Computed values

When neutral interstitial calcium (Ca_{i}) in CaIn2Bi in P4/mmm (periodic cell with 32 atoms) is calculated with r2SCAN+D3(BJ), the density of states within about 0.4 eV of the Fermi energy is 0.392 states/eV per atom.
When Lu3ScGe4 in Cm is calculated with r2SCAN, the density of states within about 0.4 eV of the Fermi energy is 0.422 states/eV per atom, the G_Hill is 61.25 GPa, the Young's modulus E in the Hill approximation is 150.5 GPa, the E_mix (ref. ScGe and LuGe, both Cmcm) is 6.517 meV atom⁻¹, the Poisson's ratio (Hill) is 0.229 and the vL (polycrystal) is 4.471 km s⁻¹.
When a neutral tungsten vacancy (V_{W}) in NbWMo6 in P4/mmm (periodic cell with 32 atoms) is calculated with MGGAC, the density of states within about 0.4 eV of the Fermi energy is 0.611 states/eV per atom.
When UFe8Al4 in I4/mmm is calculated with OFR2 (remark: doubtful), the density of states within about 0.4 eV of the Fermi energy is 0.950 states/eV per atom, the spin polarisation in the vicinity of the Fermi level is -21.41 % and the largest local magnetic moment (spin contribution) is 2.069 μB.
When manganese incorporated on the chromium sublattice (Mn_{Cr}) in Ba3Cr2O8 in R-3m (site fraction 1/4) is calculated with PBEsol, the density of states within about 0.4 eV of the Fermi energy is 0.346 states/eV per atom, the spin polarisation in the vicinity of the Fermi level is 86.78 %, the net spin magnetisation per cell is 5 μB and the largest local magnetic moment (spin contribution) is 1.441 μB.
We ran r2SCAN+SOC on a neutral gallium vacancy (V_{Ga}) (4-fold site) in Ba3Ga5 in P63/mmc (periodic cell with 32 atoms) and found that its density of states within about 0.4 eV of the Fermi energy is 0.426 states/eV per atom.
When CoPtNi2Ge2 in P4mm is calculated with SOGGA, the density of states within about 0.4 eV of the Fermi energy is 0.836 states/eV per atom.
When zinc incorporated on the palladium sublattice (Zn_{Pd}) in Sc4PdNi2Cu in R-3m (site fraction 1/4) is calculated with HSE12s, the density of states within about 0.4 eV of the Fermi energy is 0.535 states/eV per atom.
When Ga substituting for Hg in HgGeSe in P3m1 (11.1% Ga) is calculated with PBEsol+D3(BJ), the density of states within about 0.4 eV of the Fermi energy is 0.262 states/eV per atom.
We ran r2SCAN on indium incorporated on the aluminum sublattice (In_{Al}) (10-fold site) in Hf2TiRh2NiAl3 in Amm2 (site fraction 1/9) and found that its density of states within about 0.4 eV of the Fermi energy is 0.452 states/eV per atom.
We ran vdW-DF2 on tantalum incorporated on the strontium sublattice (Ta_{Sr}) in SrCa2Pt9 in R-3m (site fraction 1/4) and found that its density of states within about 0.4 eV of the Fermi energy is 0.587 states/eV per atom.
We ran r2SCAN on manganese incorporated on the vanadium sublattice (Mn_{V}) in VW2Si6 in I4/mmm (site fraction 1/4) and found that its density of states within about 0.4 eV of the Fermi energy is 0.215 states/eV per atom.
We ran r2SCAN on Co5Te6 in R-3 (remark: doubtful: a missing or small moment may come from starting with too little spin, or none) and found that its density of states within about 0.4 eV of the Fermi energy is 0.705 states/eV per atom, its G_Hill is 52.66 GPa, its Young's modulus E in the Hill approximation is 134.8 GPa, its elastic modulus C11 is 188.4 GPa, its elastic modulus C12 is 69.53 GPa and its elastic modulus C13 is 69.29 GPa.
We ran PBEsol on a neutral aluminum antisite on the iridium site (Al_{Ir}) in RuIrNi2Al4 in R-3m (periodic cell with 32 atoms) and found that its density of states within about 0.4 eV of the Fermi energy is 0.454 states/eV per atom.
We ran r2SCAN+SOC on a neutral nitrogen interstitial defect (N_{i}) in Zr3Rh2AuAl3 in P-62m (periodic cell with 27 atoms) (remark: doubtful: the average over energy may be far from the value at the Fermi level itself, and can even change the other way) and found that its density of states within about 0.4 eV of the Fermi energy is 0.375 states/eV per atom.
When Sr2YRh4Sb3 in P-4m2 is calculated with HSE06 (remark: doubtful: the average over energy may be far from the value at the Fermi level itself, and can even change the other way), the density of states within about 0.4 eV of the Fermi energy is 0.475 states/eV per atom.
When a neutral Ba-on-In antisite (site 1 of 3) in BaAg6In6 in C2/m (26-atom cell) is calculated with r2SCAN+SOC, the density of states within about 0.4 eV of the Fermi energy is 0.343 states/eV per atom.
We ran MGGAC on a neutral Br vacancy (site 3 of 4) in TcBr3 in Pmmn (32-atom cell) and found that its density of states within about 0.4 eV of the Fermi energy is 0.839 states/eV per atom.
When PdAu5In2 in Pbam is calculated with HSE06, the density of states within about 0.4 eV of the Fermi energy is 0.282 states/eV per atom.
We ran r2SCAN on La4AuBr5 in C2/m and found that its density of states within about 0.4 eV of the Fermi energy is 0.595 states/eV per atom.
We ran BLYP on CoAl3 in P-1 and found that its density of states within about 0.4 eV of the Fermi energy is 0.273 states/eV per atom.
When RuPd2Ni3GeSi2 in Amm2 is calculated with PBEsol, the density of states within about 0.4 eV of the Fermi energy is 0.497 states/eV per atom and the E_mix (ref. Pd3Ni3GeSi2 and Ru3Ni3GeSi2, both P-62m) is 28.75 meV atom⁻¹.
We ran PBEsol+SOC on iron incorporated on the ruthenium sublattice (Fe_{Ru}) in YbRu2Ge2 in I4/mmm (site fraction 1/10) (remark: 4f moments left out) and found that its density of states within about 0.4 eV of the Fermi energy is 0.630 states/eV per atom, its net spin magnetisation per cell is 1.666 μB, its largest local magnetic moment (spin contribution) is 1.658 μB and its maximum magnitude of the site-projected orbital moment is 0.049 μB.
When sulfur incorporated on the boron sublattice (S_{B}) in HfB2 in P-3m1 (site fraction 1/36) is calculated with MN15-L, the density of states within about 0.4 eV of the Fermi energy is 0.167 states/eV per atom.